Computed values

InGaZnO4 with an amorphous structure, O atom (bonded to 2 In and 1 Zn; 2.88 Å from the defect) at interstitial H (charge -1; as H on metal; nearest metals Zn at 1.7 Å, Zn at 1.7 Å, Zn at 2.6 Å, Zn at 2.8 Å and Zn at 3.3 Å) by r2SCAN (remark: such values missed their lab check; a learned potential made the glass; usually not the lowest form at this charge; includes a lasting rearrangement of the glass) → ¹⁷O quadrupolar coupling constant C_Q 5.40 MHz, η (EFG) 0.19